First-principles data

Calculations on monoclinic (P21/c) Hf0.5Zr0.5O2 with Sc on 6.25% of the cation sites and compensating vacancies on 1.56% of the O sites (clamped to the polar phase's (001) plane at 0% biaxial strain, in its own lowest orientation, one quasi-random Hf15Zr15Sc2O63 cell) with GGA-PBEsol (remark: not checked against measurements) yield a smallest of the three pseudocubic lattice parameters of 5.034 angstrom, an intermediate-length cell edge in the pseudocubic setting of 5.233 angstrom and a longest pseudocubic lattice constant of 5.278 angstrom.
Calculations on monoclinic (P21/c) ZrO2 with Y on 6.25% of the cation sites, Gd on 6.25% of the cation sites and compensating vacancies on 3.12% of the O sites (stress-free, one quasi-random Zr28Y2Gd2O62 cell) with HSE06 hybrid DFT (remark: not checked against measurements) yield a smallest of the three pseudocubic lattice parameters of 5.194 angstrom, an intermediate-length cell edge in the pseudocubic setting of 5.226 angstrom and a longest pseudocubic lattice constant of 5.348 angstrom.
With r2SCAN+rVV10, we obtain for polar o-Hf0.5Zr0.5O2 with 6.25% of the cations replaced by Ga and 1.56% of the O sites left vacant as compensation (film constrained in plane to the (001) net of the polar phase, biaxially strained by -2%, own lowest-energy orientation, alloy modeled by one Hf15Zr15Ga2O63 SQS) (remark: not checked against measurements) a smallest of the three pseudocubic lattice parameters of 4.926 angstrom, an intermediate-length cell edge in the pseudocubic setting of 5.139 angstrom and a longest pseudocubic lattice constant of 5.263 angstrom.
With r2SCAN meta-GGA, we obtain for (V, N)-codoped Pbcn HfO2 with 12.5% of the cations replaced by V and 6.25% of the anions by N (zero stress, one Hf28V4O60N4 special quasirandom structure (SQS)) (remark: not checked against measurements) a smallest of the three pseudocubic lattice parameters of 4.861 angstrom, an intermediate-length cell edge in the pseudocubic setting of 5.174 angstrom and a longest pseudocubic lattice constant of 5.710 angstrom.
With GGA-PBEsol, we obtain for antipolar orthorhombic ZrO2 (space group Pbca) in which yttrium and cerium substitute for 12.5% and 6.25% of the cations, respectively, and 3.12% of the oxygen sites are left empty to compensate (zero stress, one Zr26Y4Ce2O62 special quasirandom structure (SQS)) (remark: the antipolar phase is strongly distorted) a smallest of the three pseudocubic lattice parameters of 5.107 angstrom, an intermediate-length cell edge in the pseudocubic setting of 5.156 angstrom and a longest pseudocubic lattice constant of 5.234 angstrom.
With r2SCAN meta-GGA, we obtain for antipolar orthorhombic ZrO2 (space group Pbca) in which aluminum and titanium substitute for 12.5% and 6.25% of the cations, respectively, and 3.12% of the oxygen sites are left empty to compensate (zero stress, one Zr26Al4Ti2O62 special quasirandom structure (SQS)) (remark: not checked against measurements) a smallest of the three pseudocubic lattice parameters of 5.008 angstrom, an intermediate-length cell edge in the pseudocubic setting of 5.058 angstrom and a longest pseudocubic lattice constant of 5.193 angstrom.
Calculations on tetragonal (P42/nmc) Hf0.5Zr0.5O2 with Mn on 3.12% of the cation sites and compensating vacancies on 1.56% of the O sites (stress-free, one quasi-random Zr16Hf15MnO63 cell) with r2SCAN meta-GGA (remark: not checked against measurements) yield a smallest of the three pseudocubic lattice parameters of 5.081 angstrom, an intermediate-length cell edge in the pseudocubic setting of 5.081 angstrom and a longest pseudocubic lattice constant of 5.203 angstrom.
Calculations on monoclinic ZrO2, space group P21/c, with Ge substituted on 3.12% of the cation sublattice (zero stress, one Zr31GeO64 special quasirandom structure (SQS)) with GGA-PBEsol (remark: not checked against measurements) yield a smallest of the three pseudocubic lattice parameters of 5.122 angstrom, an intermediate-length cell edge in the pseudocubic setting of 5.186 angstrom and a longest pseudocubic lattice constant of 5.311 angstrom.
With GGA-PBEsol, we obtain for t-phase ZrO2 (space group P42/nmc) with 18.8 cation% Ce (zero stress, one Zr26Ce6O64 special quasirandom structure (SQS)) a smallest of the three pseudocubic lattice parameters of 5.136 angstrom, an intermediate-length cell edge in the pseudocubic setting of 5.138 angstrom and a longest pseudocubic lattice constant of 5.213 angstrom.
With DFT-LDA, we obtain for t-phase ZrO2 (space group P42/nmc) with 6.25 cation% Ge (film constrained in plane to the (001) net of the polar phase, biaxially strained by +2%, own lowest-energy orientation, alloy modeled by one Zr30Ge2O64 SQS) (remark: not checked against measurements; the tetragonal cell is distorted, and is tetragonal only on average) a smallest of the three pseudocubic lattice parameters of 4.992 angstrom, an intermediate-length cell edge in the pseudocubic setting of 5.098 angstrom and a longest pseudocubic lattice constant of 5.333 angstrom.
With r2SCAN meta-GGA, we obtain for sub-stoichiometric tetragonal Hf0.75Zr0.25O2 (P42/nmc) with 3.12% uncompensated vacancies on O sites (zero stress, one Hf24Zr8O62 special quasirandom structure (SQS)) (remark: not checked against measurements) a smallest of the three pseudocubic lattice parameters of 5.060 angstrom, an intermediate-length cell edge in the pseudocubic setting of 5.066 angstrom and a longest pseudocubic lattice constant of 5.197 angstrom.
With r2SCAN meta-GGA, we obtain for tetragonal (P42/nmc) ZrO2:Ta,N with Ta at a cation-site fraction of 12.5% and N at an anion-site fraction of 6.25% (zero stress, one Zr28Ta4O60N4 special quasirandom structure (SQS)) (remark: not checked against measurements) a smallest of the three pseudocubic lattice parameters of 5.086 angstrom, an intermediate-length cell edge in the pseudocubic setting of 5.092 angstrom and a longest pseudocubic lattice constant of 5.270 angstrom.
With r2SCAN+rVV10, we obtain for tetragonal (P42/nmc) ZrO2 with Sc on 3.12% of the cation sites and Ta on 3.12% of the cation sites (stress-free, one quasi-random Zr30ScTaO64 cell) (remark: not checked against measurements) a smallest of the three pseudocubic lattice parameters of 5.076 angstrom, an intermediate-length cell edge in the pseudocubic setting of 5.077 angstrom and a longest pseudocubic lattice constant of 5.200 angstrom.
Calculations on Fe-doped Pbcn HfO2 (6.25 cat.% Fe) with compensating O vacancies on 1.56% of O sites (zero stress, one Hf30Fe2O63 special quasirandom structure (SQS)) with DFT-LDA (remark: not checked against measurements) yield a smallest of the three pseudocubic lattice parameters of 4.888 angstrom, an intermediate-length cell edge in the pseudocubic setting of 5.127 angstrom and a longest pseudocubic lattice constant of 5.597 angstrom.
With r2SCAN+rVV10, we obtain for monoclinic Hf0.25Zr0.75O2, space group P21/c, with Ce substituted on 6.25% of the cation sublattice (zero stress, one Zr23Hf7Ce2O64 special quasirandom structure (SQS)) a smallest of the three pseudocubic lattice parameters of 5.147 angstrom, an intermediate-length cell edge in the pseudocubic setting of 5.243 angstrom and a longest pseudocubic lattice constant of 5.305 angstrom.
With DFT-LDA, we obtain for tetragonal (P42/nmc) HfO2:Al,F with Al at a cation-site fraction of 3.12% and F at an anion-site fraction of 1.56% (zero stress, one Hf31AlO63F special quasirandom structure (SQS)) (remark: not checked against measurements) a smallest of the three pseudocubic lattice parameters of 5.000 angstrom, an intermediate-length cell edge in the pseudocubic setting of 5.000 angstrom and a longest pseudocubic lattice constant of 5.102 angstrom.
With GGA-PBEsol, we obtain for t-phase HfO2 (space group P42/nmc) with 12.5 cation% Ce (film constrained in plane to the (001) net of the polar phase, biaxially strained by +2%, own lowest-energy orientation, alloy modeled by one Hf28Ce4O64 SQS) (remark: not checked against measurements; the tetragonal cell is distorted, and is tetragonal only on average) a smallest of the three pseudocubic lattice parameters of 5.151 angstrom, an intermediate-length cell edge in the pseudocubic setting of 5.173 angstrom and a longest pseudocubic lattice constant of 5.371 angstrom.
With DFT-LDA, we obtain for tetragonal (P42/nmc) Hf0.5Zr0.5O2 with Ge on 6.25% of the cation sites and uncompensated vacancies on 3.12% of the O sites (stress-free, one quasi-random Hf15Zr15Ge2O62 cell) (remark: not checked against measurements) a smallest of the three pseudocubic lattice parameters of 5.022 angstrom, an intermediate-length cell edge in the pseudocubic setting of 5.023 angstrom and a longest pseudocubic lattice constant of 5.102 angstrom.
Calculations on antipolar orthorhombic (Pbca) HfO2 doped with 3.12 cat.% Mg, charge-compensated by oxygen vacancies on 1.56% of the O sites (film constrained in plane to the (111) net of the polar phase, biaxially strained by -2%, own lowest-energy orientation, alloy modeled by one Hf31MgO63 SQS) with r2SCAN+rVV10 (remark: not checked against measurements) yield a smallest of the three pseudocubic lattice parameters of 4.962 angstrom, an intermediate-length cell edge in the pseudocubic setting of 5.024 angstrom and a longest pseudocubic lattice constant of 5.180 angstrom.
With r2SCAN+rVV10, we obtain for monoclinic (P21/c) ZrO2 with Ba on 6.25% of the cation sites and Mo on 6.25% of the cation sites (stress-free, one quasi-random Zr28Ba2Mo2O64 cell) (remark: not checked against measurements; the monoclinic phase is strongly distorted) a smallest of the three pseudocubic lattice parameters of 5.181 angstrom, an intermediate-length cell edge in the pseudocubic setting of 5.202 angstrom and a longest pseudocubic lattice constant of 5.448 angstrom.
With r2SCAN+rVV10, we obtain for erbium-doped tetragonal ZrO2 (space group P42/nmc) with Er on 12.5% of its cation sites and compensating vacancies on 3.12% of its O sites (zero stress, one Zr28Er4O62 special quasirandom structure (SQS)) (remark: not checked against measurements) a smallest of the three pseudocubic lattice parameters of 5.121 angstrom, an intermediate-length cell edge in the pseudocubic setting of 5.122 angstrom and a longest pseudocubic lattice constant of 5.153 angstrom.
Calculations on lanthanum-doped tetragonal HfO2 (space group P42/nmc) with La on 6.25% of its cation sites and compensating vacancies on 1.56% of its O sites (film constrained in plane to the (111) net of the polar phase, biaxially strained by +1%, own lowest-energy orientation, alloy modeled by one Hf30La2O63 SQS) with DFT-LDA (remark: not checked against measurements; the tetragonal cell is distorted, and is tetragonal only on average) yield a smallest of the three pseudocubic lattice parameters of 5.068 angstrom, an intermediate-length cell edge in the pseudocubic setting of 5.089 angstrom and a longest pseudocubic lattice constant of 5.124 angstrom.
Calculations on tetragonal (P42/nmc) Hf0.5Zr0.5O2 with Y on 6.25% of the cation sites, compensating vacancies on 1.56% of the O sites and uncompensated vacancies on 1.56% of the O sites (stress-free, one quasi-random Hf15Zr15Y2O62 cell) with HSE06 hybrid DFT (remark: not checked against measurements) yield a smallest of the three pseudocubic lattice parameters of 5.084 angstrom, an intermediate-length cell edge in the pseudocubic setting of 5.085 angstrom and a longest pseudocubic lattice constant of 5.171 angstrom.
With GGA-PBEsol, we obtain for tetragonal (P42/nmc) ZrO2 with Si on 6.25% of the cation sites and uncompensated vacancies on 3.12% of the O sites (stress-free, one quasi-random Zr30Si2O62 cell) (remark: not checked against measurements) a smallest of the three pseudocubic lattice parameters of 5.049 angstrom, an intermediate-length cell edge in the pseudocubic setting of 5.062 angstrom and a longest pseudocubic lattice constant of 5.136 angstrom.